{"compound": "gaseous SiI(NMe2)", "system": "name: (dimethylamido)iodosilicon", "method": "binary-encounter-Bethe (BEB) theory on Hartree-Fock orbitals with an ωB97M-V threshold", "remark": "this method missed its lab check", "σ_max (total electron-impact ionization) [Å²]": 16.1}
{"compound": "gaseous ZnEt(NH2)", "system": "name: amido(ethyl)zinc", "method": "binary-encounter-Bethe (BEB) theory on Hartree-Fock orbitals with an ωB97M-V threshold", "remark": "this method missed its lab check", "σ_max (total electron-impact ionization) [Å²]": 11.2}
{"compound": "gaseous GeCl(OH)", "system": "name: chloro(hydroxo)germanium", "method": "binary-encounter-Bethe (BEB) theory on Hartree-Fock orbitals with an ωB97M-V threshold", "remark": "this method missed its lab check", "σ_max (total electron-impact ionization) [Å²]": 7.94}
{"compound": "gaseous SiCl(OMe)", "system": "name: chloro(methoxo)silicon", "method": "binary-encounter-Bethe (BEB) theory on G0W0 levels//ωB97X-D3(BJ)", "remark": "this method missed its lab check", "σ_max (total electron-impact ionization) [Å²]": 11.3}
{"compound": "gaseous SiCl3(StBu)", "system": "name: (tert-butanethiolato)trichlorosilane", "method": "binary-encounter-Bethe (BEB) theory on Hartree-Fock orbitals with an ωB97M-V threshold", "remark": "this method missed its lab check", "σ_max (total electron-impact ionization) [Å²]": 24.8}
{"compound": "gaseous MoCl4(NH2)", "system": "name: amidotetrachloromolybdenum", "method": "binary-encounter-Bethe (BEB) theory on G0W0 levels//ωB97X-D3(BJ)", "remark": "not checked against measurements", "σ_max (total electron-impact ionization) [Å²]": 21.6, "energy of the electron-impact ionisation cross-section maximum [eV]": 70}
{"compound": "gaseous GeClI3", "system": "name: chlorotriiodogermane", "method": "binary-encounter-Bethe (BEB) theory on G0W0 levels//ωB97X-D3(BJ)", "remark": "this method missed its lab check", "σ_max (total electron-impact ionization) [Å²]": 22.9}
{"compound": "gaseous PH(NEt2)2", "system": "name: bis(diethylamino)phosphine", "method": "binary-encounter-Bethe (BEB) theory on Hartree-Fock orbitals with an ωB97M-V threshold", "remark": "this method missed its lab check", "σ_max (total electron-impact ionization) [Å²]": 29.2}
{"compound": "gaseous AsHF", "system": "name: fluorohydridoarsenic", "method": "binary-encounter-Bethe (BEB) theory on G0W0 levels//ωB97X-D3(BJ)", "remark": "this method missed its lab check", "σ_max (total electron-impact ionization) [Å²]": 5.21}
{"compound": "gaseous BCl(NMe3)", "system": "name: chloro(trimethylamine)boron", "method": "binary-encounter-Bethe (BEB) theory on G0W0 levels//ωB97X-D3(BJ)", "remark": "this method missed its lab check", "σ_max (total electron-impact ionization) [Å²]": 17.5}
{"compound": "gaseous BMe(PH3)", "system": "name: methyl(phosphine)boron", "method": "binary-encounter-Bethe (BEB) theory on Hartree-Fock orbitals with an ωB97M-V threshold", "remark": "this method missed its lab check; a ground state's spin is unsure", "σ_max (total electron-impact ionization) [Å²]": 10.4}
{"compound": "gaseous NbO(OMe)3", "system": "name: trimethoxooxoniobium", "method": "binary-encounter-Bethe (BEB) theory on G0W0 levels//ωB97X-D3(BJ)", "remark": "not checked against measurements", "σ_max (total electron-impact ionization) [Å²]": 20.6, "energy of the electron-impact ionisation cross-section maximum [eV]": 84}
{"compound": "gaseous GeMe3(OtBu)", "system": "name: (tert-butoxy)trimethylgermane", "method": "binary-encounter-Bethe (BEB) theory on G0W0 levels//ωB97X-D3(BJ)", "remark": "this method missed its lab check", "σ_max (total electron-impact ionization) [Å²]": 26.8}
{"compound": "gaseous SiClBr2", "system": "name: dibromochlorosilyl radical", "method": "binary-encounter-Bethe (BEB) theory on Hartree-Fock orbitals with an ωB97M-V threshold", "remark": "this method missed its lab check", "σ_max (total electron-impact ionization) [Å²]": 13.5}